AlGaSe$_{2}$Te [R3m, No. 160] by rev-vdW-DF2 => formation energy -0.50 eV atom⁻¹
K2PbGeO4 [C2] by LAK => formation energy -1.80 eV atom⁻¹
Na$_{2}$InAl [F$\bar{4}$3m, No. 216] by PBEsol+D3(BJ) => formation energy -0.04 eV atom⁻¹
BiF$_{3}$ (bismuth trifluoride) [P6$_{3}$/mmc, No. 194] by LDA => formation energy -2.48 eV atom⁻¹; vs measured: BiF3 (cubic, Fm-3m): formation enthalpy -904 kJ/mol